GeH4 adsorbed on amorphous SiO2 with 4.1 OH per nm², coverage 0.69 per nm², intact
functional: r2SCAN+rVV10
remark: one small patch, and a learned potential made the glass; the surface is metastable, as it has a lower form
net Bader charge on the adsorbate: 0.02 e
vacuum level shift on adsorption: -0.01 eV

gas-phase dissociative electron attachment e⁻ + MoCl4(NEtMe) → MoCl3(NEtMe) + Cl⁻
functional: B2GP-PLYP-D3(BJ)//ωB97X-D3(BJ)
remark: not checked against measurements
thermochemical threshold energy at 0 K: -1.03 eV

α-MoO3 (010), clean surface, ligand transfer O* + SF4 → O-SF3* + F*, which hands F to a top Mo atom (originally bonded to 6 O), 1.29 nm^2 surface supercell
functional: transition-state theory on RPBE//r2SCAN+rVV10
remark: not checked against measurements; a lower path may exist; the slab may be too thin
log10 of the rate of crossing the barrier in s⁻¹ (from the gas at 1 Torr, per free site, 150 °C): -16.5
log10 of the rate of crossing the barrier in s⁻¹ (from the gas at 1 Torr, per free site, 250 °C): -13.3
log10 of the rate of crossing the barrier in s⁻¹ (from the gas at 1 Torr, per free site, 350 °C): -11.0

HCN adsorbed on W(110)
functional: RPBE//rev-vdW-DF2
remark: the same calculation in rev-vdW-DF2 missed its lab check on binding energies
harmonic free energy of adsorption at 10 Pa (200 °C): -1.61 eV
harmonic free energy of adsorption at 10 Pa (300 °C): -1.34 eV
harmonic free energy of adsorption at 10 Pa (400 °C): -1.09 eV